Compound & Case & Theory & Remark & Result \\
\hline
amorphous-phase TiO2 & reaction Ti-O + H2S → Ti-SH + H-O of one molecule with one Ti-O bond, at one 1.88 Å bond picked for a low transition state, with the attacked Ti bonded to 6 O, and the leaving O to 3 Ti at angles of 94° and 131° to the bond, in the product & r2SCAN+rVV10 & a learned potential made the glass; other bonds change too; the attacked bond doesn't fully break & Bader charge of the attacked Ti 2.27 e; Bader charge of the leaving O -1.30 e; Bader charge of the molecule's S -0.46 e; Bader charge of the transferred H 0.64 e \\
amorphous-phase SrTiO3 & reaction Ti-O + NH3 → Ti-NH2 + H-O of one molecule with one Ti-O bond, at one 1.78 Å bond picked as typical, with the attacked Ti bonded to 4 O, and the leaving O to 1 Ti and 3 Sr at angles of 99°, 108° and 133° to the bond, at the transition state & r2SCAN+rVV10 & a learned potential made the glass; other bonds change too; the attacked bond doesn't fully break & Bader charge of the attacked Ti 2.18 e; Bader charge of the leaving O -1.34 e; Bader charge of the molecule's N -1.47 e; Bader charge of the transferred H 0.54 e \\